Calculated properties

| Formula | Case | Functional | Remark | Average distance from As to its nearest neighbors [angstrom] | As off-center displacement [angstrom] | Mean bond distance between the atom to be replaced and its first neighbours in the perfect host crystal [angstrom] | Direction-averaged linear strain of the lattice at zero stress [%] | Stress-free strain along c [%] | Linear strain transverse to c on releasing the cell constraint [%] |
|---|---|---|---|---|---|---|---|---|---|
| As_Se-substituted γ-InSe (R3m) at an As fraction of 2% on the Se site, 3.4×10²⁰ cm⁻³ | bulk layered crystal, periodic array of neutral dopants, site beside 3 In (in its layer's lower half, along z), at the undoped r2SCAN+rVV10 lattice, site symmetry 3m | r2SCAN+rVV10 | not checked against measurements; another form is close in energy, and other methods may prefer it | 2.594 | 0.16 | 2.645 | -0.089 | -0.730 | 0.231 |